| Crystal | Space group | Case | Method | Remark | Result |
|---|---|---|---|---|---|
| Pt adatom on suspended single-layer 1H-MoS2 with a single Re_Mo substitution | - | - | HSE06+rVV10 on r2SCAN+rVV10 geometries | the same calculation in r2SCAN+rVV10 missed its lab check; the top is a crossing of two electronic states | energy relative to the free atom (at the transition state for passing through) 0.27 eV; energy relative to an adatom on the pristine sheet (at the transition state for passing through) 3.15 eV |
| W2N | I41/amd, #141 | aluminum atoms randomly occupying tungsten lattice sites, 9% of W sites, equivalent to 6.2 per 100 total lattice sites, no thermal vibrations, isotropic average | r2SCAN + Kubo-Greenwood on PBEsol geometries | not checked against measurements | residual resistivity 96.4 μΩ cm; residual resistivity per defect concentration 15 μΩ cm per % of sites |
| dehydrated a-SiO2 (strained, exposed Si sites, 1.4 free OH nm⁻²) | - | C atom (bonded to 3 H and C) of intact adsorbed EtOH, adsorption density 0.69 nm⁻² | PBEsol ΔSCF on r2SCAN+rVV10 geometries | its lab check passed, but had no case like this; one small patch, and a learned potential made the glass; the surface is metastable, as it has a lower form | core-level C 1s binding energy (from the vacuum level of the adsorbate-free surface, calibrated to one measured line) 291.36 eV |
| OSG (SiCOH) with one methyl group per three Si atoms (modeled as Si30C10O55H30) | - | one HCl molecule, at one supercell's bottleneck, with a closest H–O contact of 1.89 Å and its centre 1.02 Å from the nearest atom of the empty host | r2SCAN on r2SCAN+rVV10 geometries | not checked against measurements; the glass is a bond-switching model | barrier to permeation (highest point of the easiest path through the glass, relative to the free gas) 0.68 eV; barrier to diffusion (highest point of the easiest path through the glass, relative to the lowest site) 0.91 eV |
| reaction TiCpCl* → Ti(Cp)* + Cl* on Si-terminated TiSi(210) (axes b < c < a) | - | - | rev-vdW-DF2 | this method puts whole depositions too far uphill | reaction energy (each species adsorbed separately) 0.98 eV |
| wurtzite GaN | P63mc | interstitial Ni, net spin 2 μB at charge +2 and 1 μB at charge +1 | HSE06 | such energies were too low in their lab check | vertical emission energy if radiative (electron capture at charge +2) 1.06 eV; vertical photoionization energy (electron release from charge +1) 2.93 eV; vertical emission energy if radiative (hole capture at charge +1) 0.28 eV; vertical photoionization energy (hole release from charge +2) 2.15 eV |
| the aqueous oxidation of the Si-Si bond of SiH2-SiH2 in the ring SiH2(SiH2)4 (a cluster model of amorphous silicon) by HO2⁻ | - | 3 further explicit waters, etchant at 1 mol/L, multistep oxidation | B3LYP-D4/C-PCM | this method missed its lab check | Gibbs energy rise at 25 °C (between the two points that set ωB97M-V's barrier) 55.5 kJ/mol |
| Zn at the Σ17 (530)[001] symmetric tilt grain boundary in bcc Mo | - | one solute atom per 0.87 nm² | RPBE | the same calculation in r2SCAN missed its lab check | segregation energy from a substitutional site in bulk Mo (negative if bound) (most stable site) -0.43 eV |
| surface-hydroxylated anatase TiO2(001) (4.7 OH_t/nm²) | - | surface Ti atom (bonded to 5 O, and to Cl of the adsorbate; 1.6 Å below the adsorbate-free surface's top heavy atom) beside the adsorbed product of the step O-H* + TiCl4 → O-TiCl3* + HCl, adsorption density 0.78 nm⁻² | r2SCAN ΔSCF on r2SCAN+rVV10 geometries | its lab check passed, but had no case like this; the real surface's full reconstruction is left out; its calibration, in a metal, may not carry over; the product may have lower forms; less sure for a transition metal in a compound | core-level Ti 2p3/2 binding energy (from the vacuum level of the adsorbate-free surface, calibrated to one measured line) 463.44 eV |
| unsupported (-111) nanosheet comprising 5 cationic layers of m-Hf0.5Zr0.5O2 (P21/c) | - | Hf and Zr occupying alternate planes, +1.5% equibiaxial strain, adsorbate-free | one-shot HSE06 on r2SCAN+rVV10 orbitals and geometries | this method missed its lab check; the k-mesh can miss a band edge | ionisation energy (from the bulk band edge, mean of both faces) 7.83 eV |
| t-ZrO2:Fe (P42/nmc) with 18.8% Fe on the cation sublattice and 4.69% charge-compensating V_O on the O sublattice | - | stress-free, Zr26Fe6O61 SQS supercell, one configuration | r²SCAN | the same calculation in r2SCAN+rVV10 missed its lab check; the tetragonal cell is distorted, and is tetragonal only on average; an electronic state is unsure | energy relative to the polar Pca21 phase -31.1 meV per formula unit |
| oxidation of the Ge-Si bond in the SiGe cluster model Ge(OH)3-SiH3 by aqueous peracetic acid | - | multistep oxidation in 1 M etchant with 3 extra explicit solvent waters | ωB97M-V/C-PCM//B3LYP-D4 | this method missed its lab check | Gibbs energy of the reactant complex relative to the separated reactants (25 °C) 25.6 kJ/mol; Gibbs energy of the first transition state relative to the separated reactants (Si-O forms and 2 H transfers, 25 °C) 76.9 kJ/mol; Gibbs energy of the first intermediate relative to the separated reactants (with the bond whole, 25 °C) 72.9 kJ/mol; Gibbs energy of the second transition state relative to the separated reactants (H transfer, 25 °C) 75.1 kJ/mol; Gibbs energy of the second intermediate relative to the separated reactants (with the bond whole, 25 °C) 74.2 kJ/mol; Gibbs energy of the third intermediate relative to the separated reactants (with the bond broken and nothing in its place, 25 °C) 4.1 kJ/mol |
| gaseous TaCl2Br⁻ | - | quartet, anion of: bromodichlorotantalum | B2GP-PLYP-D3(BJ)//ωB97X-D3(BJ) | - | electronic energy of the doublet relative to the quartet 0.14 eV |
| reaction HfF4(PH3)(g) + e⁻ → HfF3(PH3)⁺(g) + F⁻(g) + e⁻ | - | - | r2SCAN-D4//ωB97X-D3(BJ) | not checked against measurements | thermochemical threshold energy at 0 K 9.74 eV |
| gas-phase protonolysis TS for Ni(CH2CHCH2)2 + HCl → Ni(CH2CHCH2)Cl + CH3CHCH2 | - | along the singlet reaction coordinate | ωB97X-D3(BJ) | - | H-C distance (forming bond) 1.55 Å; H-C Mayer bond order (forming bond) 0.28 |
| amorphous In-Ga-Zn-O (In:Ga:Zn = 10:1:1) | - | In atom (bonded to 5 O; to 6 O without the defect; 2.24 Å from the defect) at an O vacancy holding one H (charge -1; as H on metal; the missing O was bonded to 3 In; nearest metals Ga at 1.6 Å, In at 2.1 Å, In at 2.1 Å, In at 2.2 Å and In at 3.9 Å) | r²SCAN | not checked against measurements; a learned potential made the glass; it may ionize in a larger cell; metals trap two of the electrons, and in HSE06 such forms are almost never as stable as charge +1; without the cell's charged background, about 0.2 eV higher per unit of positive charge; with the core hole its sign may differ | initial-state In 1s binding-energy shift (relative to its element's mean in the defect-free film) 0.12 eV; initial-state In 1s binding-energy shift (relative to the same atom without the defect) 0.36 eV |
| reaction CH2F2(g) + e⁻ → CHF2⁺(g) + H⁻(g) + e⁻ | - | - | CCSD(T)//ωB97X-D3(BJ) | not checked against measurements | thermochemical threshold energy at 0 K 12.27 eV |
| an O vacancy with added N near the interface of amorphous Al2O3 on amorphous InGaZn4O7 | - | 0.2 Å into the amorphous InGaZn4O7 from interface 2 | HSE06 | one site in one model | net spin moment (charge state +3) 2 μB; length of the N atom's shortest bond, to O (charge state +3) 1.227 Å; intrinsic atomic orbital (IAO) charge of the N atom (charge state +3) -0.24 e; largest Hirshfeld spin of one atom, on N (charge state +3) 1.01 μB |
| the gas-phase dissociative ionization e⁻ + HfEt(NMe2) → Hf(NMe2) + C2H5⁺ + 2 e⁻ | - | - | ωB97M-V//ωB97X-D3(BJ) | not checked against measurements; the spin-orbit correction may lower a closed shell slightly too much | thermochemical threshold energy at 0 K 10.77 eV |
| amorphous In-Ga-Zn-O (In:Ga:Zn = 3:1:1) | - | Zn atom (neighbours O at 1.94, 2.00 and 2.00 Å; H at 1.93 Å; nearest metal In at 3.09 Å; 1.93 Å from the defect) at an O vacancy holding one H (charge +1; as H on metal; the missing O was bonded to 2 In and 2 Zn; nearest metals Zn at 2.0 Å, In at 2.1 Å, In at 2.4 Å, Zn at 2.6 Å and Zn at 3.1 Å) | LAK on r2SCAN geometries | such values missed their lab check; a learned potential made the glass | quadrupole coupling C_Q of ⁶⁷Zn 31.8 MHz; field-gradient asymmetry η 0.79 |
| Os | P63/mmc, #194 | 1/3[1-100](0001) slip, ε_xx = ε_yy = −2%, with x and y in the plane | LDA on r2SCAN geometries | not checked against measurements | unstable stacking fault energy (relaxed only along the normal) 1334 mJ/m²; fault energy after the whole slip (relaxed only along the normal) 708 mJ/m² |
| gaseous Si(NCO)3 | - | name: tris(isocyanato)silicon | PBE0-D3(BJ)//ωB97X-D3(BJ) | not checked against measurements | vertical ionization energy 8.70 eV; adiabatic ionization energy 7.35 eV; vertical electron affinity 1.81 eV; adiabatic electron affinity 2.71 eV; anion vertical detachment energy 3.64 eV |
| monoclinic ZrO2 | - | Zr_i defect, q = +3, S = 1/2, approximately C1 symmetry | HSE06 | - | net spin on all the O atoms 0.23 electrons; net spin on all the Zr atoms 0.77 electrons |
| oxidation of the germanium model compound Ge(GeH3)2F–GeH3 at its Ge–Ge bond by the HO2⁻ anion in water | - | multistep oxidation in 1 M etchant with 3 extra explicit solvent waters | ωB97M-V/C-PCM//B3LYP-D4 | this method missed its lab check; the change with temperature is unreliable; ωB97M-V's barriers for Ge and SiGe are far above those from measured etch rates | log10 of the Eyring rate per bond in s⁻¹ (80 °C, 1 mol/L of etchant) 0.3 |